DFT results

| crystal | space group | system | theory | remark | result |
|---|---|---|---|---|---|
| 0.25 ML O(hcp)/Ru(0001)-(2×2) | - | Si atom (bonded to H and 2 N, and to O and Ru of the surface) of intact adsorbed SiH2(NMe2)2, adsorbed at an areal density of 0.99/nm² | PBEsol ΔSCF on r2SCAN+rVV10 geometries | its lab check passed, but had no case like this; at best metastable, as a reacted form is lower; a bond of the surface opens | Si 2p3/2 core-level binding energy (CLBE, Fermi-level reference, aligned to one measured peak) 100.41 eV |
| bond-breaking step HCOOH* → COOH* + H* on fluorine-precovered rhodium (111), 9.9 F nm⁻² | - | simulation cell of 1.01 nm² in the surface plane | harmonic transition-state theory on rev-vdW-DF2 | this method missed its lab check on clean surfaces' barriers; the barrier may be too high, as the path starts above the reactants' lowest state; any barrier to entering the layer is left out | log10 of the reactive sticking probability at 300 °C, assuming no blocking by the layer -1.3 |
| freestanding (001)-oriented HfO2 thin film 6 cation layers thick, cut from the ferroelectric orthorhombic Pca2_1 phase | - | polarization along c, 1×2 surface cell, positive and negative polar surfaces bearing 2 OH⁻ and 2 H⁺ respectively, Ca-doped (1 on Hf sites, with 1 O vacancy, per 52 Å² cell), dopants in the surface cation layer on the negative side | PBEsol on r2SCAN+rVV10 geometries | not checked against measurements; sensitive to the arrangement of H | change in the vacuum level difference across the slab relative to the undoped slab (positively polarised face minus negatively polarised face) -0.92 eV |
| threefold-coordinated Si atom bonded to two Si and one O, close to the Al2O3/Si(001) interface | - | 0.6 Å into the Si from interface 1, the upper (001) face of Si against Al2O3, total charge 0, reaction: Si• + HCl → Si-Cl + H | LC-ωPBE | one path at one site in one model; not checked against measurements | reaction energy from isolated reactants to isolated products 0.90 eV |
| uncoated rutile-phase TiO2(110) | - | ordered monolayer of C6H6O (R-OH → RO* + H*, R = phenyl, H* on a surface anion) | rev-vdW-DF2 | not checked against measurements; sensitive to the slab's thickness; a small difference, which magnifies errors; at one density or more, not every molecule is bonded to the surface; at one density or more, protons moved, so the layer isn't quite the equation's product | energy change per molecule added on taking the packing density from 3.49 to 5.23 per nm² (negative if energy is released) -0.5 eV |
| cubic Y2O3 | Ia-3 | nitrogen-on-oxygen substitution, total magnetic moment 1 μB for q = +2 and 0 μB for q = +1 | HISS | one charge is never the lowest (negative U); the spin is unsure; the host also self-traps holes; such values missed their lab check | classical (Franck-Condon) emission energy for radiative hole capture at charge +1 1.25 eV; Franck-Condon photoionization energy for hole release from charge +2 4.01 eV |
| Ti2AlN | P63/mmc | cleavage on the (10-10) plane, MAX-phase structure, a corrugated cut whose sides interlock by 0.86 Å, with Al outermost on both sides | r2SCAN | this cut was chosen for its relaxed work, and a flat one may break fewer bonds | broken-bond density 29.6 per nm² |
| hexagonal TaN | P-6m2 | Br at a vacancy trap on the N sublattice, Br coordination: 6 Ta + 8 N | r2SCAN | rough, from a coarse k-mesh | relaxation volume 13.5 Å^3 |
| bare Ge(100), with buckled dimers (p(2×2)) | - | band of the Mo-O stretch of O bonded to Mo (one mode per cell) at the reacting site after the step MoO2Cl2 → MoO2Cl* + Cl*, 1.3 nm² cell | r2SCAN+rVV10 | the product may have lower forms | avg. bond length (stretching bonds) 1.680 Å; bond-parallel Cartesian force constant k∥ between the two bonded atoms 48.0 eV/Å² |
| clean InN(000-1)-(2×2) with In adatoms | - | reaction Ga(CH3)3(g) → Ga(CH3)2* + CH3* (dissociative adsorption; Ga(CH3)2 goes to the N rest atom and CH3 to the In adatom) at an adatom and the nearest rest atom (bare In and bare N), 1.30 nm² slab cell | rev-vdW-DF2//r2SCAN+rVV10 | not checked against measurements | adsorption energy before reaction, E(adsorbed) − E(separated) -1.82 eV; ΔE_rxn from the separated reactants to the product -2.84 eV |
| formation of Si(CH3)3 and NH3 from SiH(CH3)3 and NH2 via gas-phase abstraction | - | - | ωB97M-V//ωB97X-D3(BJ) | - | Eckart tunnelling factor κ at 100 °C for the highest TS 1.8; Eckart tunnelling factor κ at 200 °C for the highest TS 1.5; Eckart tunnelling factor κ at 300 °C for the highest TS 1.3; Eckart tunnelling factor κ at 400 °C for the highest TS 1.2 |
| an α-In2Se3-type monolayer of AlInSe2Te (Se-Al-Te-In-Se from the bottom) | - | the polar form is the one with its fourfold metal below, in the reversed form with its fourfold metal above, on the polar form's lattice | r2SCAN | not checked against measurements | computed electronic band gap 0.90 eV |